Relaxed structures from a DFT study of these cases:
- C on O's site with added H near the interface of amorphous HfO2 on amorphous InGaZnO4
- C on O's site near the interface of amorphous HfO2 on amorphous InGaZnO4

They can include metastable forms and reference structures, such as a clean host or a free molecule. Learned potentials proposed many of the starting structures, and made any amorphous part.

A periodic cell (CGa20HHf40In20O159Zn20, net moment 1 μB), relaxed in r2SCAN:
261
Lattice="11 0 0 0 11 0 0 0 26.3517" pbc="T T T"
O 7.821 0.98 0.019
In 1.711 9.245 0.01
O 6.02 8.348 0.185
Ga 1.199 5.057 0.312
O 10.625 7.705 0.325
O 4.325 5.713 0.444
O 5.236 10.986 0.37
O 3.36 8.206 0.656
H 9.996 5.823 0.83
C 10.9 6.454 0.9
Zn 5.247 1.926 1
In 9.619 2.358 0.961
O 7.674 9.691 1.602
Zn 6.952 7.518 1.739
In 9.718 9.231 1.72
O 0.691 10.016 1.664
In 1.787 0.882 1.839
O 7.086 5.453 1.832
In 4.755 9.512 1.803
O 0.588 2.546 1.967
Zn 7.352 0.557 2.095
O 3.625 1.999 2.128
O 1.881 5.1 2.169
O 6.617 2.374 2.301
In 3.591 6.487 2.292
O 8.744 7.417 2.56
O 9.178 1.026 2.711
O 9.209 3.782 2.674
Ga 0.606 6.511 2.71
O 5.272 7.718 2.84
O 3.116 10.338 2.79
Zn 2.939 3.58 2.919
Zn 6.068 4.078 2.873
Ga 8.682 5.542 2.905
O 1.882 7.74 3.042
O 5.813 10.795 3.339
O 4.451 4.786 3.494
Ga 1.513 9.506 3.575
Zn 4.154 0.826 3.685
In 0.151 3.69 3.708
Zn 8.17 2.431 3.861
O 10.372 9.268 3.859
O 1.186 0.462 4.027
O 10.44 5.81 3.97
In 10.152 0.352 4.552
O 7.728 5.931 4.567
O 1.989 3.756 4.651
In 9.142 7.724 4.697
In 5.699 7.184 4.818
Ga 6.776 10.352 4.827
O 6.758 3.221 5.005
O 3.566 6.724 4.955
O 7.235 8.618 5.033
O 8.138 0.591 5.242
O 10.177 2.573 5.175
O 3.714 1.599 5.373
O 2.008 9.326 5.432
In 3.599 4.701 5.572
Ga 7.238 4.738 5.911
In 1.973 0.559 6.065
Zn 5.389 2.097 6.057
Ga 2.944 7.925 6.162
O 5.924 0.041 6.323
O 5.637 5.594 6.297
O 10.931 10.727 6.481
O 9.884 7.571 6.618
O 4.725 8.397 6.692
Ga 10.635 3.032 6.907
Zn 0.404 8.806 6.854
Ga 7.722 0.944 7.078
O 8.304 4.883 7.409
O 0.053 4.739 7.454
O 1.806 7.405 7.489
Ga 4.835 10.084 7.463
O 0.985 1.897 7.611
O 3.269 4.469 7.616
Ga 9.746 6.066 7.624
O 6.444 2.218 7.688
O 9.177 2.159 7.745
O 3.094 10.648 7.69
Zn 5.548 6.916 7.756
Zn 1.719 5.567 8.138
O 8.443 10.586 8.093
In 10.382 0.403 8.447
O 7.186 7.25 8.711
In 7.797 3.432 8.924
O 0.562 9.538 8.86
O 5.707 10.364 9.041
Zn 2.018 2.248 9.167
Ga 4.197 4.496 9.292
O 4.502 6.405 9.287
In 7.548 9.177 9.277
Ga 2.355 9.968 9.268
Zn 5.497 1.354 9.428
O 10.246 6.646 9.367
O 3.929 2.636 9.562
O 6.089 4.45 10.042
O 3.627 8.866 9.995
Ga 10.876 8.315 10.084
O 2.384 5.374 10.152
O 2.159 0.439 10.305
O 7.16 1.939 10.282
O 10.073 0.944 10.428
O 8.969 3.959 10.632
In 6.329 6.569 10.57
Ga 3.138 7.116 10.555
O 9.261 9.027 10.634
Ga 9.613 5.675 10.812
O 1.352 2.723 10.975
O 1.377 7.901 11.088
O 6.478 8.758 11.126
Ga 4.899 9.821 11.08
O 5.078 0.639 11.317
In 8.278 0.608 11.358
Zn 0.631 0.618 11.557
In 3.405 1.805 11.577
Zn 6.773 3.342 11.698
Ga 1.706 4.379 11.667
O 8.174 6.425 11.665
O 10.98 5.178 11.94
O 4.547 6.728 11.908
O 3.515 3.886 12.152
In 9.836 3.217 12.466
In 8.574 8.442 12.576
O 0.297 9.979 12.605
O 4.185 9.384 12.755
O 7.919 2.156 12.907
Ga 4.481 5.193 12.892
Ga 1.053 8.342 12.963
O 8.153 10.513 13.09
O 10.781 1.572 13.238
O 6.221 4.532 13.181
O 2.681 1.026 13.367
O 10.393 7.484 13.377
Zn 5.498 8.206 13.404
O 2.003 6.7 13.454
O 1.213 3.933 13.614
Zn 7.782 5.81 13.73
O 7.204 7.635 13.877
O 9.388 4.597 14.038
Zn 10.231 10.736 13.961
Hf 0.227 5.728 14.134
Zn 3.295 10.312 14.139
Hf 1.435 2.127 14.461
Hf 7.465 1.012 14.653
O 4.263 5.504 14.723
O 1.86 8.87 14.741
O 5.689 2.29 15.072
Hf 3.002 7.133 15.243
O 4.725 8.212 15.277
Hf 5.71 4.268 15.394
O 8.998 10.935 15.469
O 0.688 0.354 15.572
O 6.1 10.86 15.685
O 8.456 2.404 15.78
O 2.889 2.628 15.848
O 7.362 5.269 15.76
O 1.656 5.665 15.843
O 10.212 6.054 15.934
O 0.121 2.843 15.957
O 3.383 10.724 16.062
Hf 9.215 4.304 16.237
Hf 4.525 1.294 16.487
Hf 10.043 1.207 16.646
Hf 5.866 9.071 16.682
Hf 1.356 9.758 16.687
O 7.58 8.165 16.893
O 2.456 7.878 17.106
O 10.838 8.318 17.15
O 5.381 4.287 17.324
Hf 0.618 6.454 17.445
Hf 1.765 3.386 17.459
O 10.884 4.378 17.692
O 5.141 7.421 17.862
O 10.469 10.647 17.91
O 5.849 1.475 18.001
O 8.323 4.668 18.036
Hf 6.794 6.149 18.121
Hf 9.069 8.845 18.128
O 3.489 2.317 18.251
O 9.387 2.072 18.381
O 2.252 10.273 18.361
O 2.127 5.175 18.544
O 5.156 9.929 18.475
O 1.065 1.965 18.613
O 7.994 10.491 18.599
Hf 3.646 8.505 18.942
Hf 5.247 3.22 19.101
O 8.125 7.269 19.171
O 10.585 6.177 19.331
Hf 9.804 3.93 19.374
Hf 2.585 0.901 19.641
O 1.744 7.771 19.565
Hf 6.325 0.265 19.722
Hf 9.652 0.505 19.704
O 5.885 5.305 19.669
O 6.892 2.483 20.092
O 10.003 8.944 20.051
O 4.577 1.304 20.344
Hf 1.377 5.795 20.34
O 4.311 7.611 20.628
O 3.04 9.949 20.559
O 0.48 0.203 20.667
O 4.204 3.841 20.75
O 0.484 4.049 20.69
O 8.723 4.941 20.743
Hf 0.978 9.122 20.848
O 9.62 2.314 20.887
O 8.121 0.129 20.991
Hf 9.232 7.004 20.957
O 2.299 2.039 21.345
O 5.896 10.033 21.428
Hf 4.701 5.704 21.502
Hf 7.557 3.52 21.681
O 0.257 7.171 21.657
O 7.656 8.017 21.803
Hf 0.416 2.318 21.875
O 2.592 5.946 21.928
O 6.549 5.207 22.242
Hf 4.166 9.255 22.244
Hf 4.157 2.342 22.292
O 2.135 8.743 22.493
Hf 7.668 9.95 22.559
O 3.995 0.245 22.84
O 6.205 2.373 22.828
O 9.053 6.284 22.964
O 5.114 7.443 23.124
O 9.72 9.281 23.055
O 4.221 4.314 23.164
O 0.718 0.978 23.448
O 8.606 3.305 23.377
Hf 1.612 7.019 23.369
O 0.399 3.512 23.514
Hf 7.108 6.733 23.485
O 8.644 0.541 23.748
O 3.303 2.182 24.28
O 7.542 8.613 24.333
O 6.256 0.058 24.358
O 0.08 6.26 24.422
Hf 10.39 10.783 24.372
Hf 9.727 4.606 24.488
O 3.925 9.27 24.537
Hf 7.359 2.018 24.617
O 0.635 8.955 24.634
O 2.937 6.369 24.681
Hf 9.723 7.846 24.694
Hf 4.146 0.256 24.852
O 5.899 5.764 24.936
Hf 1.254 2.33 25.026
Hf 4.213 4.288 25.137
O 8.506 6.211 25.299
Hf 4.535 7.381 25.401
O 5.589 2.839 25.635
O 8.356 3.519 25.829
O 9.309 9.636 25.835
O 10.764 1.173 25.87
Hf 7.208 10.007 25.911
O 2.377 0.373 26.049
O 2.403 3.849 25.951
O 10.895 3.791 25.982
Zn 7.161 5.028 26.32

A periodic cell (CGa20HHf40In20O159Zn20, net moment 1 μB), relaxed in r2SCAN:
261
Lattice="11 0 0 0 11 0 0 0 26.3517" pbc="T T T"
O 7.905 1.122 0.081
Ga 1.403 5.474 0.055
In 1.883 9.197 0.087
C 10.508 4.797 0.384
O 4.446 5.634 0.432
O 5.233 0.007 0.455
O 0.709 7.304 0.658
O 3.544 8.19 0.798
Zn 5.266 1.962 1.055
In 9.7 1.985 1.08
O 9.178 7.429 1.383
Zn 7.165 7.465 1.432
O 7.531 9.704 1.518
O 7.357 5.407 1.708
O 0.753 9.966 1.722
In 1.895 0.841 1.878
O 2.018 5.368 1.903
In 4.968 9.497 1.859
In 9.635 9.574 1.879
O 0.658 2.462 1.985
Ga 9.219 5.188 1.957
Zn 7.284 0.569 2.086
O 3.642 2.061 2.157
In 3.782 6.542 2.323
O 6.613 2.357 2.445
Ga 0.763 6.694 2.455
O 9.271 0.586 2.669
O 9.202 3.44 2.744
Zn 2.939 3.741 2.694
O 5.575 7.657 2.74
O 3.25 10.355 2.807
Zn 6.329 4.197 2.954
O 1.979 7.756 3.201
O 4.569 4.756 3.404
O 10.387 5.886 3.391
O 5.858 10.815 3.425
Ga 1.692 9.528 3.585
Zn 4.237 0.913 3.7
In 0.164 3.618 3.68
O 10.242 9.115 3.888
Zn 8.104 2.374 4.002
O 1.205 0.39 4.059
O 2.017 4.032 4.429
In 10.188 0.228 4.643
O 7.732 5.957 4.558
In 9.214 7.46 4.638
O 3.77 6.765 4.838
In 5.889 7.185 4.775
Ga 6.859 10.343 4.865
O 7.404 8.633 4.959
O 6.739 3.267 5.086
O 8.173 0.671 5.234
O 10.297 2.491 5.197
O 3.71 1.668 5.386
O 2.136 9.347 5.449
In 3.715 4.706 5.462
Ga 7.291 4.79 5.936
In 2.035 0.514 6.093
Zn 5.375 2.128 6.123
Ga 3.073 7.904 6.076
O 5.982 0.043 6.341
O 5.676 5.605 6.31
O 10.023 7.414 6.538
O 10.989 10.618 6.508
O 4.817 8.41 6.673
Zn 0.492 8.701 6.836
Ga 10.669 2.965 6.94
Ga 7.73 0.937 7.112
O 8.372 4.846 7.426
O 1.916 7.326 7.366
O 3.359 4.415 7.516
O 0.123 4.668 7.452
Ga 4.893 10.072 7.479
O 1.014 1.817 7.62
Ga 9.826 5.999 7.649
O 6.459 2.204 7.723
Zn 5.579 6.917 7.746
O 3.163 10.658 7.725
O 9.203 2.111 7.763
O 8.47 10.527 8.042
Zn 1.812 5.506 8.054
In 10.407 0.317 8.448
O 7.216 7.222 8.711
O 0.628 9.459 8.848
In 7.821 3.414 8.94
O 5.762 10.352 9.054
Zn 2.039 2.193 9.172
Ga 4.236 4.463 9.233
O 4.521 6.374 9.255
In 7.582 9.145 9.279
Ga 2.402 9.94 9.278
Zn 5.508 1.331 9.444
O 10.29 6.619 9.366
O 3.942 2.615 9.552
O 6.11 4.421 10.019
O 3.673 8.836 9.994
O 2.404 5.333 10.087
Ga 10.919 8.28 10.104
O 2.177 0.404 10.314
O 7.178 1.915 10.285
O 10.09 0.874 10.412
Ga 3.161 7.076 10.529
O 9.04 3.923 10.601
In 6.335 6.541 10.564
O 9.295 8.984 10.62
Ga 9.64 5.649 10.806
O 1.352 2.687 10.956
O 1.424 7.864 11.095
O 6.505 8.726 11.118
Ga 4.93 9.788 11.105
O 5.084 0.616 11.322
In 8.298 0.589 11.36
Zn 0.648 0.592 11.562
In 3.412 1.787 11.584
Ga 1.71 4.353 11.617
O 8.185 6.381 11.641
Zn 6.732 3.287 11.704
O 0.023 5.177 11.918
O 4.545 6.702 11.877
O 3.5 3.873 12.139
In 9.844 3.187 12.457
In 8.579 8.403 12.561
O 0.306 9.94 12.585
O 4.216 9.369 12.78
O 7.911 2.126 12.892
Ga 4.451 5.189 12.888
Ga 1.071 8.314 12.973
O 6.178 4.489 13.15
O 8.126 10.469 13.06
O 10.781 1.538 13.217
O 10.406 7.454 13.344
O 2.676 0.997 13.355
O 2.023 6.683 13.479
Zn 5.51 8.202 13.469
O 1.206 3.897 13.597
Zn 7.759 5.755 13.683
O 7.209 7.588 13.851
Zn 10.233 10.699 13.937
O 9.396 4.58 13.982
Hf 0.244 5.695 14.114
Zn 3.295 10.293 14.156
Hf 1.442 2.104 14.463
Hf 7.426 0.973 14.636
O 4.258 5.509 14.716
O 1.851 8.849 14.756
O 5.654 2.258 15.084
Hf 2.99 7.125 15.285
O 4.706 8.21 15.317
Hf 5.676 4.237 15.389
O 8.969 10.891 15.418
O 0.673 0.33 15.526
O 8.437 2.374 15.708
O 7.346 5.209 15.657
O 6.084 10.846 15.728
O 2.886 2.616 15.852
O 0.109 2.822 15.934
O 1.663 5.63 15.865
O 10.207 6.03 15.887
O 3.361 10.722 16.063
Hf 9.186 4.288 16.181
Hf 4.506 1.275 16.529
Hf 10.01 1.185 16.568
Hf 1.305 9.756 16.704
Hf 5.819 9.065 16.758
O 7.494 8.069 16.905
O 2.386 7.873 17.15
O 10.783 8.295 17.112
O 5.379 4.321 17.328
Hf 0.574 6.445 17.427
Hf 1.756 3.405 17.458
O 10.867 4.377 17.656
O 10.469 10.639 17.826
O 8.292 4.648 17.941
O 5.066 7.445 17.914
O 5.834 1.521 18.048
Hf 6.719 6.135 18.119
Hf 9.013 8.807 18.105
O 9.305 2.014 18.286
O 3.448 2.319 18.272
O 2.234 10.319 18.347
O 5.082 9.967 18.507
O 7.924 10.44 18.536
O 2.085 5.184 18.582
O 1 2.053 18.658
Hf 3.528 8.553 18.996
Hf 5.195 3.269 19.147
O 8.084 7.233 19.175
Hf 9.804 3.805 19.29
O 10.57 6.197 19.302
Hf 9.661 0.464 19.631
Hf 6.282 0.294 19.725
Hf 2.51 0.905 19.682
O 5.786 5.344 19.673
O 1.649 7.835 19.69
O 9.936 9.001 19.956
O 6.812 2.599 20.188
O 4.53 1.327 20.397
Hf 1.344 5.84 20.367
O 8.591 4.829 20.478
O 0.518 0.216 20.585
O 3 9.981 20.598
O 9.729 2.233 20.732
O 4.237 7.645 20.66
O 4.108 3.878 20.775
O 0.362 4.138 20.79
O 8.068 0.249 20.884
Hf 9.207 6.746 20.865
Hf 0.758 9.192 21.001
O 2.225 2.066 21.408
O 5.946 9.976 21.431
Hf 4.601 5.754 21.543
O 0.105 7.122 21.728
Hf 7.502 3.659 21.751
O 7.888 7.905 21.848
Hf 0.341 2.363 21.929
O 2.489 6.006 22.02
O 6.422 5.313 22.239
Hf 4.14 9.279 22.232
Hf 4.101 2.361 22.302
Hf 7.893 9.869 22.362
O 10.052 9.688 22.536
O 2.035 8.79 22.581
O 8.818 5.649 22.764
O 3.985 0.245 22.878
O 6.141 2.523 22.902
O 8.772 2.924 23.168
O 4.08 4.332 23.186
O 4.941 7.454 23.158
Hf 1.455 7.075 23.406
O 0.65 0.967 23.481
Hf 7.142 6.83 23.52
O 0.376 3.517 23.631
O 8.488 0.239 23.963
O 7.188 8.898 24.053
O 3.28 2.182 24.348
Hf 9.601 4.567 24.258
Hf 10.405 10.59 24.324
O 10.931 6.25 24.422
O 6.08 0.4 24.566
Hf 7.353 2.052 24.552
O 3.789 9.277 24.667
O 5.804 5.818 24.819
O 0.541 8.827 24.835
Hf 4.089 0.269 24.903
O 2.629 6.406 24.996
Hf 1.193 2.234 25.088
Hf 4.085 4.229 25.139
O 8.414 6.577 25.109
O 8.021 3.852 25.343
Hf 4.527 7.381 25.383
O 5.56 3.002 25.791
Hf 9.999 7.575 25.792
Hf 7.187 10.101 25.759
O 10.79 0.966 25.885
O 2.222 3.856 25.903
O 9.278 9.49 25.865
O 2.364 0.4 26.125
O 10.479 3.495 26.106
H 9.756 5.399 26.178
Zn 6.688 4.879 26.302
O 6.085 8.328 26.335

A periodic cell (CGa20HHf40In20O159Zn20, charge -1), relaxed in r2SCAN:
261
Lattice="11 0 0 0 11 0 0 0 26.3517" pbc="T T T"
O 7.953 1.082 0.037
O 6.037 8.393 0.102
In 1.636 9.423 0.268
O 4.307 5.728 0.386
O 5.185 0.092 0.494
O 3.369 8.309 0.609
Ga 0.842 4.261 0.81
C 10.541 5.653 0.831
In 9.645 2.024 1.032
Zn 5.218 2.024 1.065
O 0.023 8.233 1.075
O 7.642 9.789 1.472
Zn 6.946 7.465 1.609
O 7.154 5.4 1.661
In 4.8 9.536 1.802
O 0.649 2.706 1.965
Ga 9.025 5.449 2.031
In 9.648 9.543 1.983
O 0.766 10.351 1.984
Zn 7.243 0.586 2.068
In 1.932 1.034 2.072
O 1.97 5.123 2.186
In 3.545 6.563 2.18
O 3.697 2.105 2.328
Ga 0.508 6.668 2.279
O 6.612 2.391 2.428
O 8.702 7.443 2.403
O 9.241 0.742 2.702
O 9.197 3.608 2.684
O 5.281 7.699 2.751
O 3.216 10.355 2.94
Zn 6.282 4.212 2.988
O 1.862 7.734 2.97
Zn 3.07 3.735 3.066
O 5.887 10.778 3.413
O 4.607 4.895 3.595
Ga 1.57 9.494 3.58
Zn 4.285 0.826 3.8
In 0.128 3.912 3.795
O 10.482 5.944 3.764
Zn 8.177 2.446 3.927
O 10.336 9.263 4.016
O 1.236 0.673 4.179
In 9.106 7.487 4.53
In 10.216 0.363 4.635
O 7.565 5.909 4.559
O 1.998 3.843 4.731
In 5.726 7.085 4.706
Ga 6.86 10.302 4.876
O 3.599 6.812 4.99
O 7.244 8.557 5.015
O 6.799 3.205 5.13
O 10.183 2.659 5.19
O 8.182 0.625 5.261
O 1.986 9.365 5.441
O 3.771 1.645 5.452
In 3.598 4.809 5.636
Ga 7.209 4.784 5.953
In 2.01 0.629 6.121
Zn 5.437 2.134 6.096
Ga 2.959 7.999 6.19
O 5.999 0.04 6.36
O 5.577 5.56 6.398
O 9.855 7.531 6.522
O 10.954 10.753 6.548
Zn 0.337 8.8 6.749
O 4.708 8.46 6.762
Ga 10.631 3.068 6.927
Ga 7.736 0.966 7.095
O 8.3 4.907 7.439
O 0.038 4.772 7.482
O 1.781 7.446 7.478
Ga 4.859 10.135 7.491
O 0.984 1.942 7.634
Ga 9.73 6.107 7.617
O 6.452 2.217 7.747
O 3.215 4.479 7.657
Zn 5.548 6.974 7.738
O 3.117 10.706 7.716
O 9.183 2.177 7.761
O 8.451 10.621 8.136
Zn 1.695 5.624 8.153
In 10.399 0.426 8.473
O 7.189 7.269 8.704
In 7.801 3.455 8.934
O 0.568 9.568 8.872
O 5.719 10.399 9.077
Zn 2.034 2.313 9.162
Ga 4.193 4.539 9.292
O 4.504 6.444 9.284
In 7.549 9.188 9.272
Ga 2.352 9.996 9.269
Zn 5.506 1.389 9.448
O 10.241 6.698 9.355
O 3.941 2.675 9.573
O 6.09 4.474 10.031
O 3.626 8.906 10.005
Ga 10.88 8.356 10.088
O 2.39 5.411 10.154
O 2.162 0.479 10.293
O 7.175 1.964 10.297
O 10.089 0.982 10.44
O 9.015 3.984 10.591
In 6.322 6.589 10.563
Ga 3.144 7.151 10.557
O 9.256 9.061 10.627
Ga 9.624 5.705 10.794
O 1.346 2.767 10.955
O 1.382 7.921 11.08
O 6.476 8.768 11.107
Ga 4.914 9.852 11.084
O 5.078 0.676 11.33
In 8.303 0.637 11.359
Zn 0.659 0.643 11.564
In 3.401 1.838 11.572
O 8.173 6.44 11.636
Zn 6.742 3.334 11.707
Ga 1.708 4.415 11.662
O 10.996 5.223 11.913
O 4.543 6.756 11.9
O 3.506 3.914 12.151
In 9.854 3.229 12.428
In 8.563 8.455 12.565
O 0.277 9.975 12.552
O 4.206 9.42 12.761
O 7.926 2.17 12.888
Ga 4.462 5.23 12.894
Ga 1.056 8.353 12.957
O 8.056 10.509 13.033
O 6.186 4.532 13.145
O 10.784 1.582 13.207
O 2.647 1.024 13.322
O 2.012 6.712 13.437
O 10.388 7.505 13.35
Zn 5.498 8.244 13.444
O 1.198 3.941 13.589
Zn 7.756 5.796 13.693
O 7.198 7.63 13.851
Zn 10.277 10.738 13.944
O 9.394 4.611 13.967
Hf 0.224 5.743 14.109
Zn 3.294 10.334 14.145
Hf 1.447 2.143 14.458
Hf 7.424 0.99 14.615
O 4.259 5.535 14.72
O 1.848 8.881 14.72
O 5.658 2.278 15.069
Hf 2.988 7.163 15.253
O 4.705 8.244 15.294
Hf 5.673 4.256 15.4
O 8.976 10.9 15.377
O 0.682 0.348 15.494
O 7.351 5.219 15.645
O 8.439 2.38 15.699
O 6.093 10.854 15.708
O 2.898 2.641 15.835
O 1.65 5.678 15.815
O 0.106 2.828 15.918
O 10.198 6.047 15.886
O 3.352 10.759 16.043
Hf 9.198 4.291 16.167
Hf 10.012 1.186 16.547
Hf 4.535 1.281 16.527
Hf 5.849 9.056 16.742
Hf 1.315 9.775 16.699
O 7.522 8.05 16.903
O 2.399 7.89 17.117
O 10.802 8.296 17.093
O 5.399 4.318 17.332
Hf 0.596 6.452 17.414
Hf 1.781 3.394 17.459
O 10.895 4.381 17.635
O 10.503 10.643 17.784
O 8.314 4.641 17.918
O 5.101 7.443 17.882
O 5.885 1.523 18.024
Hf 6.764 6.142 18.125
Hf 9.04 8.786 18.101
O 9.329 1.995 18.273
O 3.488 2.311 18.251
O 2.245 10.32 18.333
O 2.125 5.186 18.528
O 5.113 9.977 18.463
O 7.959 10.433 18.505
O 1.031 2.046 18.65
Hf 3.558 8.557 18.991
Hf 5.246 3.257 19.16
O 8.141 7.217 19.187
Hf 9.841 3.769 19.268
O 10.604 6.2 19.292
Hf 9.695 0.435 19.622
Hf 6.336 0.299 19.709
Hf 2.581 0.894 19.679
O 5.84 5.348 19.675
O 1.674 7.827 19.672
O 9.985 9.058 19.909
O 6.868 2.561 20.18
Hf 1.395 5.802 20.331
O 4.589 1.322 20.358
O 8.604 4.776 20.438
O 0.551 0.21 20.573
O 4.296 7.646 20.608
O 3.079 9.993 20.56
O 9.725 2.221 20.733
O 0.41 4.096 20.709
O 4.165 3.866 20.771
O 8.123 0.19 20.883
Hf 9.268 6.632 20.893
Hf 0.765 9.189 20.979
O 2.28 2.033 21.387
O 6.019 9.936 21.384
Hf 4.692 5.765 21.545
O 0.165 7.06 21.743
Hf 7.603 3.579 21.77
O 7.963 7.801 21.849
Hf 0.387 2.294 21.898
O 2.587 6.007 21.915
Hf 4.233 9.283 22.219
Hf 4.145 2.372 22.322
O 6.511 5.222 22.259
Hf 7.914 9.767 22.341
O 2.112 8.812 22.52
O 10.094 9.556 22.487
O 4.08 0.271 22.83
O 8.949 5.483 22.771
O 6.198 2.468 22.886
O 5.037 7.386 23.043
O 8.814 2.8 23.227
O 4.139 4.314 23.198
Hf 1.614 7.106 23.328
O 0.57 0.821 23.427
O 0.452 3.416 23.53
Hf 7.238 6.719 23.539
O 8.503 0.107 23.941
O 7.148 8.786 24.03
O 3.25 2.138 24.288
Hf 10.373 10.366 24.338
Hf 9.625 4.361 24.382
Hf 7.386 1.949 24.538
O 0.229 5.91 24.467
O 3.983 9.297 24.461
O 6.122 0.342 24.597
O 2.894 6.358 24.661
O 0.641 8.581 24.797
Hf 4.133 0.265 24.88
H 0.929 5.423 24.943
O 5.897 5.91 24.887
Hf 1.164 1.976 25.019
O 8.594 6.402 25.062
Hf 3.895 4.335 25.159
Hf 4.55 7.44 25.298
O 8.018 3.716 25.416
O 9.217 9.21 25.724
O 5.413 3.111 25.832
O 10.581 3.088 25.839
Hf 10.196 7.312 25.795
Hf 7.27 9.999 25.76
O 10.888 0.56 25.932
O 2.116 3.718 25.934
O 2.431 0.422 26.149
Zn 6.626 4.757 26.287
